DFT results

HgAg2GeSOTe2 (#1) by DFT (PBEsol) → cell volume per atom 23.1 A^3/atom
Ba2Zn4SiGe3O14 (Pm) by MACE-MPA-0 (machine-learned potential) → enthalpy of formation -2.18 eV per atom
Al2PAs (#5), neutral missing Al atom (v_Al) (next to 2 As and 2 P), supercell size: 36 atoms by DFT (PBEsol) (remark: doubtful: the cell, or its vacuum, may be too small for this result) → computed maximum bandgap in the neighbourhood of the Fermi energy 1.121 eV, computed E_LUMO − E_HOMO 0.000 eV
α-ZrI2, two-dimensional (2D) nanosheet, 2 layers thick by r2SCAN+D3(BJ) → energy of cleavage 0.28 J m-2